Calculated properties

At the ωB97M-V/C-PCM//B3LYP-D4 level, NH<sub>3</sub>-promoted Si–N hydrolysis of the silicon nitride model cluster Si(OH)<sub>3</sub>-NH<sub>2</sub> in water (plus 3 explicit H2O, etchant conc. 1 M, proceeding associatively) (remark: this method missed its lab check; in ωB97M-V/SMD it lies below a neighboring minimum, so is no barrier from that side) shows a G(TS2) − G(separated reactants) for H transfer at 25 °C of 22.5 kJ/mol.

At the LC-ωPBE-D3(BJ)/SMD//B3LYP-D4 level, the aqueous-phase hydrolysis of the Ga-As linkage by H<sub>3</sub>O⁺ in the Ga(OH)<sub>2</sub>(H<sub>2</sub>O)-AsH<sub>2</sub> cluster representing GaAs (1 further explicit water, etchant at 1 mol/L, hydrolysis) (remark: this method missed its lab check; the vibrations don't confirm a saddle; includes the metal's uptake of water; the metal may hold too few waters; with so few waters the separated reactants lie too high, so the etchant seems too reactive) shows a Gibbs free energy of TS2 (Ga–As bond cleavage) relative to the separated reactants at 25 °C of 6.5 kJ/mol.

At the DLPNO-CCSD(T)/CBS//B3LYP-D4 plus ωB97M-V/SMD solvation level, the aqueous cleavage of the B-O bond of B(OH)2-OPO(OH)2 (a cluster model of borophosphosilicate glass) by water (extra explicit H2O: 3, medium: pure water, mechanism: associative) (remark: this method missed its lab check; in ωB97M-V/SMD it lies below a neighboring minimum, so is no barrier from that side) shows a G(TS2) − G(separated reactants) for H transfer at 25 °C of 9.6 kJ/mol.

According to LC-ωPBE-D3(BJ)/SMD//B3LYP-D4, the aqueous cleavage of the Si-O bond of Si(OH)2-O in the ring Si(OH)2O(SiH2O)4 (a cluster model of SiO2) by water (extra explicit H2O: 3, medium: pure water, mechanism: associative) (remark: this method missed its lab check; in ωB97M-V/SMD it lies below a neighboring minimum, so is no barrier from that side) has a free energy of the second transition state (2 hydrogen transfers) with respect to the isolated reactants at 25 °C of 72.3 kJ/mol, a free energy of the H-transfer transition state TS3 relative to the isolated reactants at 25 °C of 70.7 kJ/mol and a ΔG(TS4) vs. separated reactants (Si–O cleavage, 25 °C) of 71.4 kJ/mol.

At the LC-ωPBE-D3(BJ)/SMD//B3LYP-D4 level, the aqueous cleavage of the Sn-O bond of Sn(CH3)(OH)2-OSn(OH)2CH3 (a cluster model of a tin-oxo resist) by HCl (3 further explicit waters, etchant at 1 mol/L, its parts already together, a path on which the metal first binds the new group) (remark: this method missed its lab check; the vibrations don't confirm a saddle; includes the metal's uptake of water; the metal may hold too few waters; forms with a further bridge, which can be much lower, were left out) shows a Gibbs free energy of TS2 (Sn–O bond cleavage) relative to the separated reactants at 25 °C of -48.2 kJ/mol.

At the ωB97M-V/C-PCM//B3LYP-D4 level, HF/AcOH-induced Si–O scission in Si(OSiH<sub>3</sub>)F<sub>2</sub>-OSiH<sub>3</sub> (a cluster mimicking SiO<sub>2</sub>) in aqueous medium (associative mechanism, 3 additional explicit waters, preformed etchant complex at 1 mol/L) (remark: this method missed its lab check; in ωB97M-V/SMD it lies below a neighboring minimum, so is no barrier from that side) shows a free energy of the second transition state (Si–O bond breaking and hydrogen transfer) with respect to the isolated reactants at 25 °C of 42.2 kJ/mol.

According to LC-ωPBE-D3(BJ)/SMD//B3LYP-D4, the aqueous cleavage of the Si-N bond of Si(OSiH3)(NH2)2-NHSiH3 (a cluster model of silicon oxynitride) by water (3 further explicit waters, in pure water, associative path) (remark: this method missed its lab check; in ωB97M-V/SMD it lies below a neighboring minimum, so is no barrier from that side) has a G(TS2) − G(separated reactants) for H transfer at 25 °C of 30.3 kJ/mol and a free energy of the H-transfer transition state TS3 relative to the isolated reactants at 25 °C of 27.2 kJ/mol.

According to PBE0-D3(BJ)/SMD//B3LYP-D4, the aqueous cleavage of the Si-O bond of SiH2(SiH3)-OH (a cluster model of silicon) by HF with H3O⁺ (associative mechanism, 3 additional explicit waters, preformed etchant complex at 1 mol/L) (remark: this method missed its lab check; no saddle was found, so a constrained structure stands in for it) has a Gibbs free energy of TS2 (Si–O bond cleavage) relative to the separated reactants at 25 °C of 20.0 kJ/mol.

According to LC-ωPBE-D3(BJ)/SMD//B3LYP-D4, the aqueous cleavage of the Si-N bond of Si(NH2)F2-N(SiH3)2 (a cluster model of silicon nitride) by acid hydrolysis with H3O⁺ (3 further explicit waters, etchant at 1 mol/L, associative path) (remark: this method missed its lab check; in ωB97M-V/SMD it lies below a neighboring minimum, so is no barrier from that side) has a G(TS2) − G(separated reactants) for H transfer at 25 °C of -5.9 kJ/mol.

At the ωB97M-V/SMD//B3LYP-D4 level, the aqueous cleavage of the Nb-O bond of NbO(OH)2-ONbO(OH)2 (a cluster model of Nb2O5) by HF (3 further explicit waters, etchant at 1 mol/L, a path on which the metal first binds the new group) (remark: this method missed its lab check; no saddle was found, so a constrained structure stands in for it; includes the metal's uptake of water; the metal may hold too few waters; forms with a further bridge, which can be much lower, were left out) shows a Gibbs free energy of TS2 (Nb–O bond cleavage) relative to the separated reactants at 25 °C of -13.0 kJ/mol.

According to ωB97M-V/SMD//B3LYP-D4, the aqueous cleavage of the B-O bond of B(OH)2-OSi(OH)3 (a cluster model of borosilicate glass) by H2PO4⁻ (3 further explicit waters, etchant at 1 mol/L, associative path) (remark: this method missed its lab check; in ωB97M-V/SMD it lies below a neighboring minimum, so is no barrier from that side) has a G(TS2) − G(separated reactants) for H transfer at 25 °C of 33.3 kJ/mol and a ΔG‡ for B-O bond cleavage via TS3 measured from the separated reactants at 25 °C of 32.3 kJ/mol.

According to LC-ωPBE-D3(BJ)/SMD//B3LYP-D4, acid hydrolysis of the B-O bond in B(OH)<sub>2</sub>-OSi(OH)<sub>3</sub> (a borosilicate glass cluster model) with H<sub>3</sub>O⁺ in aqueous solution (1 further explicit water, etchant at 1 mol/L, associative path) (remark: this method missed its lab check; in ωB97M-V/SMD it lies below a neighboring minimum, so is no barrier from that side; with so few waters the separated reactants lie too high, so the etchant seems too reactive) has a G(TS2) − G(separated reactants) for H transfer at 25 °C of 66.8 kJ/mol.

According to r2SCAN-D4/SMD//B3LYP-D4, the Si(NHSiH<sub>3</sub>)(NH<sub>2</sub>)<sub>2</sub>-NH<sub>2</sub> + H<sub>3</sub>PO<sub>4</sub> reaction in water (Si–N bond breaking, silicon nitride cluster model) (plus 3 explicit H2O, etchant conc. 1 M, proceeding associatively) (remark: this method missed its lab check; in ωB97M-V/SMD it lies below a neighboring minimum, so is no barrier from that side) has a free energy of the second transition state (2 hydrogen transfers) with respect to the isolated reactants at 25 °C of -34.2 kJ/mol.

At the ωB97M-V/C-PCM//B3LYP-D4 level, the cleavage of the Si–Ge bond by aqueous HF<sub>2</sub>⁻ in the SiH<sub>3</sub>-GeH<sub>3</sub> cluster model of SiGe (plus 3 explicit H2O, etchant conc. 1 M, proceeding associatively) (remark: this method missed its lab check; no saddle was found, so a constrained structure stands in for it) shows a Gibbs free energy of TS2 (Si–Ge bond cleavage) relative to the separated reactants at 25 °C of 67.5 kJ/mol.

According to DLPNO-CCSD(T)/CBS//B3LYP-D4 plus ωB97M-V/SMD solvation, hydrolytic cleavage of the germanium–silicon bond of the SiGe model compound GeH<sub>3</sub>-SiH<sub>3</sub> by H2O in an aqueous medium (direct pathway with no adduct intermediate, in pure water, 3 extra water molecules treated explicitly) (remark: this method missed its lab check; in ωB97M-V/SMD it lies below a neighboring minimum, so is no barrier from that side) has a free energy of the second transition state (2 hydrogen transfers) with respect to the isolated reactants at 25 °C of 193.9 kJ/mol.

According to ωB97M-V/C-PCM//B3LYP-D4, aqueous Ge-O scission with HF as the etching species (Ge(OH)<sub>2</sub>F-OGe(OH)<sub>3</sub> cluster for GeO<sub>2</sub>) (plus 3 explicit H2O, etchant conc. 1 M, proceeding associatively) (remark: this method missed its lab check; in ωB97M-V/SMD it lies below a neighboring minimum, so is no barrier from that side) has a G(TS2) − G(separated reactants) for H transfer at 25 °C of 0.6 kJ/mol, a free energy of the H-transfer transition state TS4 relative to the isolated reactants at 25 °C of 9.0 kJ/mol and a ΔG (separated reactants → TS5, H transfer, T = 25 °C) of 11.7 kJ/mol.